DFT results

At the r²SCAN+rVV10 level, the Au(111)/K₂SO₄(100) interface (remark: this method failed a lab check: work of separation) shows a separation work of 0.309 J/m^2.
At the r²SCAN+rVV10 with HSE06 band edges level, an Ag(111) contact on Ca₂Al₂O₅(010) (remark: this method failed a lab check: a barrier's change between two metals on one substrate) shows a φBn of 1.93 eV and a φBp of 3.36 eV.
According to r²SCAN+rVV10 with HSE06 band edges, P4/nmm SrTiN2(001) on F-43m ZnS(100) has a valence band lineup (SrTiN₂ measured from ZnS) of 0.964 eV and a conduction band lineup (SrTiN₂ measured from ZnS) of -0.523 eV.
According to r²SCAN, the interface between Ir₃W and a-HfO₂ (remark: a learned potential made the glass) has a Φm,vac (separated metal slab) of 4.87 eV and a work of separation with slabs frozen at the interface geometry of 2.14 J/m^2.
At the r²SCAN level, TiN on AlAs(110) shows an interface energy per unit area of 1.94 J/m^2.
According to r²SCAN+rVV10, Tl(0001) on La₂SiO₅(100) (remark: this method failed a lab check: a work of adhesion's change between two substrates) has an ideal work of separation (W_sep) of 0.610 J/m^2, a W_adh (upper limit 2 × metal surface energy) of 0.610 J/m^2 and a θc of 72.4 °.
According to HSE06 with spin–orbit coupling, the In₀.₂₅Al₀.₁₂₅Ga₀.₆₂₅As/Al₀.₃₇₅Ga₀.₆₂₅As₀.₇₅Sb₀.₂₅ interface, coherently strained to (001)-oriented GaAs has a conduction band lineup (Al₀.₃₇₅Ga₀.₆₂₅As₀.₇₅Sb₀.₂₅ measured from In₀.₂₅Al₀.₁₂₅Ga₀.₆₂₅As) of 0.449 eV, a valence band lineup (In₀.₂₅Al₀.₁₂₅Ga₀.₆₂₅As measured from Al₀.₃₇₅Ga₀.₆₂₅As₀.₇₅Sb₀.₂₅) of -0.192 eV, a calculated energy gap of In₀.₂₅Al₀.₁₂₅Ga₀.₆₂₅As of 1.16 eV and a calculated energy gap of Al₀.₃₇₅Ga₀.₆₂₅As₀.₇₅Sb₀.₂₅ of 1.41 eV.
At the r²SCAN+rVV10 with HSE06 band edges level, Pa-3 MgSe2(100) on Fd-3m Si(110), fit 2 shows a valence band lineup (MgSe₂ measured from Si) of -0.801 eV and a conduction band lineup (MgSe₂ measured from Si) of 0.748 eV.
At the r²SCAN+rVV10 with HSE06 band edges level, the NaH(100)/WSe₂(0001) heterojunction shows a valence band lineup (NaH measured from WSe₂) of -0.290 eV and a conduction band lineup (NaH measured from WSe₂) of 3.19 eV.
At the r²SCAN+rVV10 level, the CrCl₃(0001)/Ba₄Ta₂O₉(0001) interface shows a separation work of 0.249 J/m^2, a shortest distance across the interface of 3.40 Å and an interface dipole of 1.78 eV.
At the r²SCAN+rVV10 level, the BeTe(110)/MnS(100) interface shows a separation work of 0.255 J/m^2, a shortest distance across the interface of 2.19 Å and an interface dipole of 0.375 eV.
At the r²SCAN+rVV10 level, the OsAl₂(001)/NaF(100) interface shows a separation work of 1.10 J/m^2, a shortest distance across the interface of 2.08 Å and an interface dipole of 3.90 eV.
According to r²SCAN+rVV10 with HSE06 band edges, a WS₂/Bi₂Te₂S heterobilayer (remark: this method failed a lab check: barrier for holes) has a valence band lineup (Bi₂Te₂S measured from WS₂) of 0.191 eV.
According to r²SCAN+rVV10, the ZnSb(100)/Si(110) interface, fit 2 has a separation work of 1.59 J/m^2, a shortest distance across the interface of 2.32 Å and an interface dipole of -0.447 eV.
According to r²SCAN, BeSi3 on amorphous ZrO2 (remark: a learned potential made the glass) has a Φm,vac (separated metal slab) of 4.27 eV and a work of separation with slabs frozen at the interface geometry of 3.06 J/m^2.
According to r²SCAN+rVV10, the Cu(100)/NdPO₄(010) interface has a shortest distance across the interface of 2.02 Å and an interface dipole of 0.554 eV.